Crystal & Symmetry & System & Theory & Remark & log₁₀(N$_{vac}$/N$_{host}$) for a trapped Ar fraction of 0.5 at T = 100 °C & log₁₀(N$_{vac}$/N$_{host}$) for a trapped Ar fraction of 0.5 at T = 400 °C & log₁₀(N$_{vac}$/N$_{host}$) for a trapped Ar fraction of 0.5 at T = 800 °C \\
\hline
ScAl & Pm-3m & Ar trapped at a vacancy of Al & RPBE on rescaled r²SCAN geometries & not checked against measurements & -44.7 & -25.3 & -16.3 \\
TiAlN$_{2}$ & I4$_{1}$/amd & V_N–Ar complex & r²SCAN+rVV10 on rescaled r²SCAN geometries & not checked against measurements; the small cell strains the interstitial, raising its energy & -82.4 & -45.7 & -28.7 \\
Ni$_{3}$Si & Pm$\bar{3}$m & V_Si–Ar complex & r²SCAN+rVV10 on rescaled r²SCAN geometries & not checked against measurements; the lowest interstitial has a host atom off its site, which may take a high barrier to reach; in the undisturbed crystal it would dissolve less, bind to vacancies more strongly and perhaps move faster; the small cell strains the interstitial, raising its energy & -91.0 & -50.0 & -31.0 \\